B19 AuTi | AM05+SOC | magnetic moment: 0.3 μB per atom
Ni<sub>2</sub>SiO<sub>4</sub> spinel, biaxial ε<sub>∥</sub> = +0.8%, (110) plane | TASK | magnetic moment: 0.6 μB per atom